DFT results

1. FeMn (space group #221): PBEsol+DMFT theoretical electronic band gap 0.0 eV